DFT results

r²SCAN run on amorphous Ga-Zn-O with Ga:Zn = 2:1, 11 O atoms (those within 4 Å of the defect) at an O vacancy holding one H (charge -1; as H on metal; the missing O was bonded to 2 Ga and 2 Zn; nearest metals Ga at 1.6 Å, Ga at 2.1 Å, Zn at 2.4 Å, Zn at 3.3 Å and Zn at 3.4 Å) (remark: not checked against measurements; a learned potential made the glass; metals trap two of the electrons; includes a lasting rearrangement of the glass; without the cell's charged background, about 0.2 eV higher per unit of positive charge) finished: mean O 1s binding energy shift in the initial-state approximation, relative to the same atoms without the defect = -0.03 eV
r²SCAN run on amorphous 3:1:2 indium-gallium-zinc oxide, 13 O atoms (those within 4 Å of the defect) at interstitial H (charge -1; as H on metal; nearest metals Zn at 1.6 Å, Zn at 1.8 Å, Zn at 3.0 Å, Zn at 3.6 Å and Ga at 3.7 Å) (remark: not checked against measurements; a learned potential made the glass; usually not the lowest form at this charge; includes a lasting rearrangement of the glass; without the cell's charged background, about 0.2 eV higher per unit of positive charge) finished: mean O 1s binding energy shift in the initial-state approximation, relative to the same atoms without the defect = -0.11 eV
r²SCAN run on amorphous In-Zn oxide (In:Zn = 2:1), 11 non-hydroxyl O atoms (those within 4 Å of the defect) at interstitial H (charge +1; as a hydroxyl; nearest metals In at 2.6 Å, In at 2.7 Å, In at 2.7 Å, Zn at 2.8 Å and In at 2.9 Å) (remark: not checked against measurements; a learned potential made the glass; includes a lasting rearrangement of the glass; without the cell's charged background, about 0.2 eV higher per unit of positive charge) finished: mean O 1s binding energy shift in the initial-state approximation, relative to the same atoms without the defect = 0.01 eV
r²SCAN run on amorphous In-Zn-O with In:Zn = 1:3, 12 O atoms (those within 4 Å of the defect) at an O vacancy holding one H (charge -1; as H on metal; the missing O was bonded to 2 In and 2 Zn; nearest metals Zn at 1.9 Å, In at 1.9 Å, Zn at 2.1 Å, In at 2.4 Å and Zn at 2.7 Å) (remark: not checked against measurements; a learned potential made the glass; it may ionize in a larger cell; metals trap two of the electrons, and in HSE06 such forms are almost never as stable as charge +1; without the cell's charged background, about 0.2 eV higher per unit of positive charge) finished: mean O 1s binding energy shift in the initial-state approximation, relative to the same atoms without the defect = -0.13 eV
r²SCAN run on amorphous Ga-Zn oxide (Ga:Zn = 1:5), 13 O atoms (those within 4 Å of the defect) at interstitial H (charge -1; as H on metal; nearest metals Zn at 1.6 Å, Zn at 1.7 Å, Zn at 2.7 Å, Zn at 2.9 Å and Zn at 3.0 Å) (remark: not checked against measurements; a learned potential made the glass; usually not the lowest form at this charge; includes a lasting rearrangement of the glass; without the cell's charged background, about 0.2 eV higher per unit of positive charge) finished: mean O 1s binding energy shift in the initial-state approximation, relative to the same atoms without the defect = -0.14 eV
r²SCAN run on amorphous In-Ga-Zn oxide (In:Ga:Zn = 2:1:2), 10 non-hydroxyl O atoms (those within 4 Å of the defect) at interstitial H (charge +1; as a hydroxyl; nearest metals Zn at 2.4 Å, In at 2.7 Å, In at 2.7 Å, In at 2.8 Å and Zn at 2.9 Å) (remark: not checked against measurements; a learned potential made the glass; without the cell's charged background, about 0.2 eV higher per unit of positive charge) finished: mean O 1s binding energy shift in the initial-state approximation, relative to the same atoms without the defect = -0.14 eV
r²SCAN run on amorphous In-Ga-O with In:Ga = 2:1, 13 O atoms (those within 4 Å of the defect) at an O vacancy holding one H (charge -1; as H on metal; the missing O was bonded to 2 In and 1 Ga; nearest metals In at 1.6 Å, Ga at 1.8 Å, In at 2.2 Å, In at 3.5 Å and In at 3.5 Å) (remark: not checked against measurements; a learned potential made the glass; it may ionize in a larger cell; metals trap two of the electrons, and in HSE06 such forms are almost never as stable as charge +1; without the cell's charged background, about 0.2 eV higher per unit of positive charge) finished: mean O 1s binding energy shift in the initial-state approximation, relative to the same atoms without the defect = 0.01 eV
r²SCAN run on amorphous In-Zn-O with In:Zn = 5:1, 12 O atoms (those within 4 Å of the defect) at an O vacancy (charge 0; the missing O was bonded to 1 In and 2 Zn; nearest metals Zn at 1.6 Å, Zn at 1.6 Å, In at 1.8 Å, In at 3.1 Å and In at 3.6 Å) (remark: not checked against measurements; a learned potential made the glass) finished: mean O 1s binding energy shift in the initial-state approximation, relative to the same atoms without the defect = 0.01 eV
r²SCAN run on amorphous In-Ga-Zn oxide (In:Ga:Zn = 1:4:1), 12 non-hydroxyl O atoms (those within 4 Å of the defect) at interstitial H (charge -1; as a hydroxyl; nearest metals Ga at 2.5 Å, In at 2.7 Å, In at 2.8 Å, In at 3.2 Å and Ga at 3.2 Å) (remark: not checked against measurements; a learned potential made the glass; metals trap two of the electrons, and in HSE06 such forms are almost never as stable as charge +1; without the cell's charged background, about 0.2 eV higher per unit of positive charge) finished: mean O 1s binding energy shift in the initial-state approximation, relative to the same atoms without the defect = -0.09 eV
r²SCAN run on amorphous In-Ga-Zn oxide (In:Ga:Zn = 2:3:1), 14 O atoms (those within 4 Å of the defect) at an O vacancy holding one H (charge -1; as H on metal; the missing O was bonded to 1 In, 2 Ga and 1 Zn; nearest metals Zn at 1.6 Å, Ga at 2.0 Å, Ga at 2.1 Å, In at 2.5 Å and Ga at 2.9 Å) (remark: not checked against measurements; a learned potential made the glass; it may ionize in a larger cell; metals trap two of the electrons, and in HSE06 such forms are almost never as stable as charge +1; without the cell's charged background, about 0.2 eV higher per unit of positive charge) finished: mean O 1s binding energy shift in the initial-state approximation, relative to the same atoms without the defect = -0.06 eV
r²SCAN run on amorphous In-Ga oxide (In:Ga = 1:5), 14 O atoms (those within 4 Å of the defect) at an O vacancy (charge +2; the missing O was bonded to 3 Ga; nearest metals Ga at 2.1 Å, Ga at 2.5 Å, Ga at 2.8 Å, Ga at 3.1 Å and Ga at 3.2 Å) (remark: not checked against measurements; a learned potential made the glass; without the cell's charged background, about 0.2 eV higher per unit of positive charge) finished: mean O 1s binding energy shift in the initial-state approximation, relative to the same atoms without the defect = 0.08 eV
r²SCAN run on amorphous 3:1:1 indium-gallium-zinc oxide, 13 non-hydroxyl O atoms (those within 4 Å of the defect) at interstitial H (charge -1; as a hydroxyl; nearest metals Ga at 2.4 Å, Zn at 2.5 Å, In at 2.6 Å, In at 2.8 Å and In at 2.9 Å) (remark: not checked against measurements; a learned potential made the glass; it may ionize in a larger cell; metals trap two of the electrons, and in HSE06 such forms are almost never as stable as charge +1; includes a lasting rearrangement of the glass; without the cell's charged background, about 0.2 eV higher per unit of positive charge) finished: mean O 1s binding energy shift in the initial-state approximation, relative to the same atoms without the defect = 0.04 eV
r²SCAN run on amorphous Ga-Zn oxide (Ga:Zn = 5:1), 22 O atoms (those within 4 Å of the defect) at an O vacancy with one H 3.9 Å away (charge -1; as H on metal; the missing O was bonded to 2 Ga and 2 Zn; the metals nearest to the vacant site are Ga at 1.4 Å, Ga at 1.7 Å, Ga at 2.1 Å, Ga at 3.0 Å and Ga at 3.6 Å) (remark: not checked against measurements; a learned potential made the glass; metals trap two of the electrons; without the cell's charged background, about 0.2 eV higher per unit of positive charge) finished: mean O 1s binding energy shift in the initial-state approximation, relative to the same atoms without the defect = -0.13 eV
r²SCAN run on amorphous In-Ga-O with In:Ga = 1:2, 12 non-hydroxyl O atoms (those within 4 Å of the defect) at interstitial H (charge -1; as a hydroxyl; nearest metals Ga at 2.4 Å, In at 2.8 Å, Ga at 2.9 Å, Ga at 3.1 Å and Ga at 3.4 Å) (remark: not checked against measurements; a learned potential made the glass; metals trap two of the electrons, and in HSE06 such forms are almost never as stable as charge +1; without the cell's charged background, about 0.2 eV higher per unit of positive charge) finished: mean O 1s binding energy shift in the initial-state approximation, relative to the same atoms without the defect = 0.04 eV
r²SCAN run on amorphous In-Ga oxide (In:Ga = 3:1), 11 O atoms (those within 4 Å of the defect) at interstitial H (charge -1; as H on metal; nearest metals In at 1.8 Å, In at 2.0 Å, Ga at 2.9 Å, In at 3.1 Å and In at 3.3 Å) (remark: not checked against measurements; a learned potential made the glass; usually not the lowest form at this charge; without the cell's charged background, about 0.2 eV higher per unit of positive charge) finished: mean O 1s binding energy shift in the initial-state approximation, relative to the same atoms without the defect = -0.14 eV
r²SCAN run on amorphous In-Ga oxide (In:Ga = 1:1), 12 O atoms (those within 4 Å of the defect) at an O vacancy (charge +2; the missing O was bonded to 3 In and 1 Ga; nearest metals In at 2.1 Å, Ga at 2.2 Å, In at 2.3 Å, In at 2.6 Å and Ga at 3.4 Å) (remark: not checked against measurements; a learned potential made the glass; without the cell's charged background, about 0.2 eV higher per unit of positive charge) finished: mean O 1s binding energy shift in the initial-state approximation, relative to the same atoms without the defect = 0.36 eV
r²SCAN run on amorphous 1:3:2 indium-gallium-zinc oxide, 12 O atoms (those within 4 Å of the defect) at an O vacancy holding one H (charge +1; as H on metal; the missing O was bonded to 2 In, 1 Ga and 1 Zn; nearest metals In at 2.0 Å, Zn at 2.1 Å, In at 2.4 Å, Ga at 3.0 Å and Ga at 3.3 Å) (remark: not checked against measurements; a learned potential made the glass; without the cell's charged background, about 0.2 eV higher per unit of positive charge) finished: mean O 1s binding energy shift in the initial-state approximation, relative to the same atoms without the defect = 0.24 eV
r²SCAN run on amorphous In-Zn oxide (In:Zn = 1:1), 11 O atoms (those within 4 Å of the defect) at interstitial H (charge -1; as H on metal; nearest metals In at 1.8 Å, In at 1.9 Å, Zn at 2.9 Å, Zn at 3.0 Å and Zn at 3.2 Å) (remark: not checked against measurements; a learned potential made the glass; usually not the lowest form at this charge; without the cell's charged background, about 0.2 eV higher per unit of positive charge) finished: mean O 1s binding energy shift in the initial-state approximation, relative to the same atoms without the defect = -0.19 eV
r²SCAN run on amorphous 1:3:6 indium-gallium-zinc oxide, 11 O atoms (those within 4 Å of the defect) at an O vacancy (charge 0; the missing O was bonded to 1 Ga and 3 Zn; nearest metals Zn at 1.5 Å, Ga at 1.6 Å, Zn at 2.0 Å, Zn at 2.7 Å and Zn at 3.5 Å) (remark: not checked against measurements; a learned potential made the glass) finished: mean O 1s binding energy shift in the initial-state approximation, relative to the same atoms without the defect = -0.06 eV
r²SCAN run on amorphous 3:2:1 indium-gallium-zinc oxide, 12 non-hydroxyl O atoms (those within 4 Å of the defect) at interstitial H (charge -1; as a hydroxyl; nearest metals Zn at 2.4 Å, Ga at 2.4 Å, Ga at 2.5 Å, Ga at 2.7 Å and In at 2.9 Å) (remark: not checked against measurements; a learned potential made the glass; metals trap two of the electrons, and in HSE06 such forms are almost never as stable as charge +1; includes a lasting rearrangement of the glass; without the cell's charged background, about 0.2 eV higher per unit of positive charge) finished: mean O 1s binding energy shift in the initial-state approximation, relative to the same atoms without the defect = -0.03 eV
r²SCAN run on amorphous In-Ga-Zn oxide (In:Ga:Zn = 5:1:6), 18 O atoms (those within 4 Å of the defect) at an O vacancy with one H 2.7 Å away (charge -1; as H on metal; the missing O was bonded to 1 In and 3 Zn; the metals nearest to the vacant site are Zn at 1.6 Å, Zn at 1.8 Å, In at 2.0 Å, Zn at 2.2 Å and Zn at 3.1 Å) (remark: not checked against measurements; a learned potential made the glass; it may ionize in a larger cell; metals trap two of the electrons, and in HSE06 such forms are almost never as stable as charge +1; without the cell's charged background, about 0.2 eV higher per unit of positive charge) finished: mean O 1s binding energy shift in the initial-state approximation, relative to the same atoms without the defect = -0.05 eV
r²SCAN run on amorphous 1:2:1 indium-gallium-zinc oxide, 13 O atoms (those within 4 Å of the defect) at an O vacancy (charge 0; the missing O was bonded to 1 In and 2 Zn; nearest metals Zn at 1.6 Å, In at 1.6 Å, Zn at 1.9 Å, Ga at 3.4 Å and Ga at 3.6 Å) (remark: not checked against measurements; a learned potential made the glass) finished: mean O 1s binding energy shift in the initial-state approximation, relative to the same atoms without the defect = -0.04 eV
r²SCAN run on amorphous Ga2O3 (a-Ga2O3), 18 O atoms (those within 4 Å of the defect) at an O vacancy holding two H (charge 0; as two H on metals; the missing O was bonded to 3 Ga; nearest metals Ga at 1.8 Å, Ga at 1.9 Å, Ga at 2.0 Å, Ga at 2.8 Å and Ga at 3.2 Å) (remark: not checked against measurements; a learned potential made the glass) finished: mean O 1s binding energy shift in the initial-state approximation, relative to the same atoms without the defect = 0.03 eV
r²SCAN run on amorphous In-Zn oxide (In:Zn = 1:2), 11 O atoms (those within 4 Å of the defect) at interstitial H (charge -1; as H on metal; nearest metals Zn at 1.9 Å, In at 1.9 Å, Zn at 1.9 Å, Zn at 3.2 Å and Zn at 3.2 Å) (remark: not checked against measurements; a learned potential made the glass; usually not the lowest form at this charge; includes a lasting rearrangement of the glass; without the cell's charged background, about 0.2 eV higher per unit of positive charge) finished: mean O 1s binding energy shift in the initial-state approximation, relative to the same atoms without the defect = -0.10 eV